DFT results

r2SCAN meta-GGA gives orthorhombic KMnScS3 in Cmcm, no. 63 a DOS effective mass md* of the conduction band of 3.7 m_e, an effective density of states at the conduction band edge at 300 K of 1.8e+20 per cm³, an E(next same-spin CB) − E(lowest CB) of 0.08 eV, a mh* of 3.3 m_e, a hole density-of-states effective mass of 7.6 m_e and a valence band effective density of states Nv at 300 K of 5.2e+20 per cm³.